Calculated properties

MgSc$_2$Ge$_2$ [#127], neutral C$_{\mathrm{i}}$ center, 30-atom cell by hybrid DFT (HSE06) → electronic density of states near the Fermi level (within about 0.4 eV) 0.265 states/eV per atom
B2 CoAl [Pm-3m], Hf substituting for Al, 1 in 16 by hybrid DFT (HSE06) → electronic density of states near the Fermi level (within about 0.4 eV) 0.342 states/eV per atom
Ba2SrAu [P4/mmm], Ca substituting for Ba, 1 in 16 by HISS → electronic density of states near the Fermi level (within about 0.4 eV) 0.889 states/eV per atom
La$_4$CuO$_7$ [#12], Hf$_{\mathrm{La}}$ center (8-fold site), 12.5% Hf by DFT (r2SCAN) → electronic density of states near the Fermi level (within about 0.4 eV) 0.100 states/eV per atom
FeCo$_9$ [#187] by hybrid DFT (HSE06) → electronic density of states near the Fermi level (within about 0.4 eV) 0.451 states/eV per atom, spin polarisation near the Fermi level -52.07 %, largest single-site spin moment (m$_{max}$) 3.103 Bohr magnetons
Co4NiCu [P-6], Zn substituting for Cu, 1 in 6 by vdW-DF2 → electronic density of states near the Fermi level (within about 0.4 eV) 1.090 states/eV per atom, spin polarisation near the Fermi level -65.30 %, largest single-site spin moment (m$_{max}$) 1.596 Bohr magnetons
Sc$_4$Te$_4$Se [#12] by SOGGA → electronic density of states near the Fermi level (within about 0.4 eV) 0.465 states/eV per atom
Ni2AgAl3 [P3m1] by mBEEF → electronic density of states near the Fermi level (within about 0.4 eV) 0.463 states/eV per atom
TaRh$_2$Ni [#139], neutral V$_{\mathrm{Ta}}$ center, 32-atom cell by DFT (r2SCAN) → electronic density of states near the Fermi level (within about 0.4 eV) 1.078 states/eV per atom
Ge2Si5C [Amm2] by DFT-LDA → electronic density of states near the Fermi level (within about 0.4 eV) 0.108 states/eV per atom
Pd$_5$In$_6$ [#12], neutral V$_{\mathrm{In}}$ center (12-fold site), 33-atom cell by hybrid DFT (HSE06) → electronic density of states near the Fermi level (within about 0.4 eV) 0.307 states/eV per atom
ZrPdAs [#157], Ti$_{\mathrm{Zr}}$ center, 1 in 9 by hybrid DFT (HSE06) → electronic density of states near the Fermi level (within about 0.4 eV) 0.485 states/eV per atom
EuAl$_2$Ge$_2$ [#164] by SOGGA → electronic density of states near the Fermi level (within about 0.4 eV) 1.460 states/eV per atom, spin polarisation near the Fermi level 89.80 %, largest single-site spin moment (m$_{max}$) 6.503 Bohr magnetons
TlTe [C2/c] by hybrid DFT (HSE06) (remark: doubtful) → electronic density of states near the Fermi level (within about 0.4 eV) 0.226 states/eV per atom
Ni3In [P63/mmc], V substituting for In, 1 in 6 by DFT (r2SCAN) (remark: doubtful: the average over energy may be far from the value at the Fermi level itself, and can even change the other way) → electronic density of states near the Fermi level (within about 0.4 eV) 0.922 states/eV per atom
Sr$_2$Ir$_4$InSb$_3$ [#115] by r²SCAN-L → electronic density of states near the Fermi level (within about 0.4 eV) 0.567 states/eV per atom